Ba$_{2}$Si$_{3}$Ge in Imm2, orthorhombic (+1.5% strain applied along the [010] axis) was studied in optB88-vdW, where its density of states within about 0.2 eV of the Fermi level equals 0.328 states/eV per atom, its energy relative to the unstrained cell equals 1.021 meV/atom and its uniaxial stress, positive in tension equals 0.811 GPa. K in Fm-3m was studied in DFT-r2SCAN (remark: doubtful: the k-mesh, or the interpolation on it, may be too coarse), where its density of states within about 0.2 eV of the Fermi level equals 0.709 states/eV per atom and its mean Fermi velocity equals 8.678 10⁵ m/s. Within r2SCAN+D3(BJ), AsTe in P6$_{3}$/mmc, hexagonal (relaxed from the NiAs structure type) is found to have a density of states within about 0.2 eV of the Fermi level of 0.531 states/eV per atom and a mean Fermi velocity of 9.302 10⁵ m/s. TaMoSe$_{4}$ in P$\bar{6}$m2, hexagonal was studied in PBE+D3(BJ), where its density equals 7.986 g/cm³, its mean distance to the nearest neighbour equals 2.562 Å, its lattice constant a equals 3.354 Å, its lattice constant c equals 12.65 Å and its mean distance from the Ta site to its 6 nearest neighbours equals 2.581 Å. rutile TiO$_{2}$ in P4$_{2}$/mnm, tetragonal was studied in DFT-PBE, where its bulk modulus equals 207 GPa. In experiments on it, the bulk modulus is 215 GPa (rutile). Si6Ge5Sn in P3m1 (+2% uniaxial strain along [0001], other dimensions held) was studied in GFN1-xTB (tight binding), where its density of states within about 0.4 eV of the Fermi level equals 0.103 states/eV per atom. Within DFT-PBEsol, HfGeO4 in Cmmm is found to have an energy of formation of -2.56 eV per atom. Within DFT (LDA), In$_{4}$NPAs$_{2}$ in Cm, monoclinic is found to have a volume of 23.6 Å³ per atom. Sn$_{2}$GeSi in P3m1, trigonal was studied in PET-MAD-S 1.6 (machine-learned potential), where its lowest optical phonon at the zone centre (negative if imaginary) equals 50.90 cm⁻¹. In$_{4}$GaPAs$_{4}$ in I4mm, tetragonal ((001) in-plane biaxial strain of +1.5%) was studied in PET-OMat-S (machine-learned potential), where its volume equals 23.1 Å³ per atom. Zr$_{2}$NbWC$_{4}$ in C2/m, monoclinic was studied in DFT-PBE (remark: doubtful: it includes the strain energy of another functional's geometry), where its energy of formation equals -0.64 eV per atom. Mn2PtPd in Pmmm was studied in SevenNet-0 (machine-learned potential) (remark: not the ground state), where its shear modulus (Hill average) equals 38.51 GPa, its Young's modulus (Hill average) equals 107.4 GPa, its Poisson's ratio (Hill average) equals 0.394, its longitudinal speed of sound in a polycrystal equals 4.432 km/s, its transverse speed of sound in a polycrystal equals 1.853 km/s and its elastic Debye temperature equals 251.8 K. BiSbSTe$_{2}$ in Pm, monoclinic ((001) in-plane biaxial strain of +1.5%) was studied in B3LYP, where its theoretical smallest direct gap equals 1.073 eV. Hf2SSe3 in P3m1 (-1.5% biaxial strain in the (0001) plane) was studied in DFT (LDA), where its volume equals 22.1 Å³ per atom. Hf$_{2}$WTiO$_{8}$ in C2/m, monoclinic ((010) in-plane biaxial strain of +1.6%) was studied in DFT (LDA) (remark: doubtful), where its density of states within about 0.4 eV of the Fermi level equals 0.518 states/eV per atom. tetragonal ZrO$_{2}$ ((001) in-plane biaxial strain of +2.4%) was studied in GW (G₀W₀@PBE), where its theoretical band gap equals 4.99 eV. Measurements on unstrained ZrO2 (tetragonal, P42/nmc) find a band gap of 5.8 eV. WTeS$_{6}$ in R$\bar{3}$, rhombohedral was studied in PET-OMAD-S (machine-learned potential), where its elastic constant C44 equals 49.03 GPa, its Poisson's ratio (Hill average) equals 0.364, its longitudinal speed of sound in a polycrystal equals 3.930 km/s, its transverse speed of sound in a polycrystal equals 1.819 km/s and its elastic Debye temperature equals 223.2 K. TiCoCuAl in P4mm was studied in PET-OMat-S (machine-learned potential), where its volume equals 13.1 Å³ per atom. Within LAK, TaZrN2 in P-6m2 (on the lattice of HfZrN2) (remark: doubtful) is found to have a mean Fermi velocity of 4.439 10⁵ m/s. PbSi$_{7}$C$_{8}$ in R3m, rhombohedral ((0001) in-plane biaxial strain of +0.5%) was studied in GFN1-xTB (tight binding), where its theoretical band gap equals 1.47 eV. Within vdW-DF-C09, Pb3ZrTi2O9 in Pmm2 (+2% biaxial strain in the (010) plane) is found to have a volume of 13.5 Å³ per atom. Within DFT-PBEsol, Ga5P2As2Sb in I-4m2 is found to have a lattice constant a of 4.008 Å, a lattice constant c of 28.23 Å, a density of 4.998 g/cm³ and a mean distance to the nearest neighbour of 2.433 Å. In$_{4}$PAs$_{3}$ in Pmm2, orthorhombic ((001) in-plane biaxial strain of -2.4%) was studied in GFN1-xTB (tight binding), where its volume equals 27.2 Å³ per atom. Within PBE+D3(BJ), orthorhombic Ba$_{2}$SiO$_{4}$ (external pressure of 2 GPa) is found to have a theoretical smallest direct gap of 5.022 eV. Hf$_{2}$W in Cmmm, orthorhombic (+2.4% strain applied along the [010] axis) was studied in DFT-PBEsol, where its volume equals 19.1 Å³ per atom. SrMgS$_{2}$ in P4/mmm, tetragonal was studied in r2SCAN+rVV10, where its hole mass (harmonic mean over directions) equals 0.483 m_e. SiGe in P63/mmc was studied in DFT-PBEsol, where its mean Fermi velocity equals 11.67 10⁵ m/s and its energy relative to the P3m1 structure equals 258.4 meV/atom. Within DFT-PBE, Nb3WO8 in P2/m (-1% uniaxial strain along [010]) is found to have a volume of 11.8 Å³ per atom. Within DFT (LDA), Cu$_{2}$CdGeO$_{4}$ in P$\bar{3}$m1, trigonal is found to have a theoretical band gap of 0.00 eV. Within DFT-PBE, PbBi$_{2}$Te$_{4}$ in I$\bar{4}$m2, tetragonal is found to have a density of 7.236 g/cm³, a mean distance to the nearest neighbour of 3.144 Å, a lattice constant a of 6.386 Å, a lattice constant c of 12.78 Å and a mean distance from the Pb site to its 6 nearest neighbours of 3.219 Å. In the lab, PbBi2Te4 (trigonal, R-3m) shows a density of 7.93 g/cm³ (X-ray density). InGaPAs in R3m, rhombohedral ((0001) in-plane biaxial strain of +2.4%) was studied in DFT (LDA), where its lowest optical phonon at the zone centre (negative if imaginary) equals 53.75 cm⁻¹. Co$_{3}$NiSi$_{8}$ in C2/m, monoclinic ((100) in-plane biaxial strain of -1.5%) was studied in PET-OMat-S (machine-learned potential), where its volume equals 12.7 Å³ per atom.